Simulation summary

Calculations on the band of the O-H stretch of weakly hydrogen-bonded OH bonded to Si (one mode per cell) at the reacting site before the step O-SiMe3* + GaMe3 → O-GaMe2* + SiMe4 (earlier: SiMe3(NMe2) binds at O-H and loses NMe2 as HNMe2) on α-cristobalite SiO2(101) with a single-silanol density of 4.9 nm⁻² (cell area 1.6 nm²) with DFT (PBEsol) (remark: such values missed their lab check in r2SCAN+rVV10) yield a harmonic vibrational wavenumber ν̃ of 3601 1/cm.